First-principles data

When the reaction Ru(EtCp)2 → C14H17Ru* + H* (by C-H scission; Ru(EtCp)2 = bis(ethylcyclopentadienyl)ruthenium) at a full inhibitor layer of CF3COOH (bound by CF3COOH → C2O2F3* + ½ H2; 6.3 per nm²), less one molecule per cell, on clean (0001) facet of Ru (1.57 nm² cell) is calculated with rev-vdW-DF2//r2SCAN+rVV10 (remark: not checked against measurements; the inhibitors move aside, over an unknown barrier), the ΔE‡ relative to the separated reactants is 1.47 eV, the E_a from the adsorbed state is 2.32 eV, the ΔE‡ shift of the TS level by the inhibitor (inhibited − uninhibited, best site on each) is 3.31 eV and the ΔE_rxn (separated reactants → adsorbed products) is 0.79 eV.
When the reaction O-H* + Ru(tmm)(CO)3 → O-Ru(CO)3(tmm·H)* (Ru(tmm)(CO)3 = tricarbonyl(trimethylenemethane)ruthenium) at a full inhibitor layer of pivalic acid (bound by tBuCOOH + OH* → C5H9O2* + H2O; 2.8 per nm²) on amorphous SiO2 with 4.1 OH/nm² (1.45 nm² cell) is calculated with optB88-vdW//r2SCAN+rVV10 (remark: not checked against measurements; one patch of a glass that a learned potential made; the slab has a lower form), the ΔE‡ relative to the separated reactants is 1.36 eV, the E_a from the adsorbed state is 2.25 eV, the ΔE‡ shift of the TS level by the inhibitor (inhibited − uninhibited, best site on each) is 1.46 eV and the ΔE_rxn (separated reactants → adsorbed products) is 0.13 eV.
When the reaction N-H* + WOCl4 → N-WCl4(OH)* on amorphous Si3N4 surface with 4.3 NH2 nm⁻² and 4.3 NH nm⁻² (1.16 nm² cell) is calculated with rev-vdW-DF2//r2SCAN+rVV10 (remark: r2SCAN+rVV10 missed its lab check on barriers; its edge-sharing tetrahedra may be unusually reactive; one patch of a glass that a learned potential made; other bonds change too; the slab has a lower form), the ΔE‡ relative to the separated reactants is -0.48 eV.